Simulation summary

1. Ba4GeBr4 (C2/m, No. 12): PBEsol lowest ω_opt(Γ) (< 0 if imaginary) 33.68 cm⁻¹
2. Co8Al (I4/mmm, No. 139): EAM (force field) lowest ω_opt(Γ) (< 0 if imaginary) 142.6 cm⁻¹
3. Rh3Ni (Pmmm, No. 47): r2SCAN lowest ω_opt(Γ) (< 0 if imaginary) 125.3 cm⁻¹
4. MgCd3S3Se (Cm, No. 8): PBEsol lowest ω_opt(Γ) (< 0 if imaginary) 41.15 cm⁻¹